compound, space group, method, magnetic moment per atom [μB per atom]
Fr2MnTeO6, C2/m, r²SCAN+U, 0.00
AuTaO4, C2/c, DFT (r2SCAN), 0.00
K3Cu3Sb2, R-3m, r²SCAN+rVV10, 0.00
RbCaBr3, Pnma, DFT-PBE, 0.00
LuOF, R-3m, rev-vdW-DF2, 0.00
c-TiS2, -, hybrid DFT (HSE06), 0.00
Fe5Co7Si8, Pm, DFT (r2SCAN), 0.75
KGaSn2S6, P1, r²SCAN+rVV10, 0.00
TlFeI3, Pnma, r²SCAN+rVV10, 0.00
(S6)2(SCl3)(AsCl6), R3, r²SCAN+D4, 0.00
Li3NiGa2, Imm2, DFT (r2SCAN), 0.00
CsPdVF6, Imma, r²SCAN+U, 0.00